{"compound": "ordered PbS0.5Se0.5", "space_group": "R-3m", "system": "(11-20) face, thickness t = 8.5 Å", "method": "PET-OMAD-S (machine-learned potential)", "E_surf [J m-2]": 0.34}
{"compound": "Mo2Re", "space_group": "Fmmm", "system": "(001) face, thickness t = 6.6 Å", "method": "LDA", "remark": "doubtful: it includes the strain energy of another functional's geometry", "E_surf [J m-2]": 3.40}
{"compound": "orthorhombic ZnSb", "space_group": "Pbca", "system": "(100) surface, 9.4 Å film", "method": "HSE06@PBE", "CBM depth below vacuum [eV]": 3.79}
{"compound": "silicon (Si)", "system": "(110) face, slab thickness 7.7 Å, H-passivated", "measured": "bulk Si (Fd-3m): smallest direct gap 3.37 eV (0 K, at Gamma point)", "method": "HSE06@PBE", "theoretical direct band gap [eV]": 1.881}
{"compound": "ZrAl3-type Pd3Tl", "space_group": "I4/mmm", "system": "neutral Pd vacancy (site 1 of 3), 32-atom cell, Pd-rich", "method": "GGA-PBEsol", "ΔE_f [eV]": 1.08}
{"compound": "W2MoCrN4", "space_group": "Cm", "system": "neutral W vacancy (site 2 of 2), 24-atom cell", "method": "GGA-PBE", "remark": "doubtful", "electronic density of states near the Fermi level (within about 0.4 eV) [states/eV per atom]": 0.412, "spin polarization around the Fermi energy [%]": 8.45, "cell spin magnetic moment [μB]": 2.849, "largest local magnetic moment (spin contribution) [μB]": 1.710}
{"compound": "InAlO3", "space_group": "R32", "method": "GGA-PBEsol", "m_e* [m₀]": 0.25}
{"compound": "ordered GaTe0.5S0.5", "system": "two-dimensional crystal", "method": "GGA-PBE", "E_vac − E_VBM [eV]": 5.58}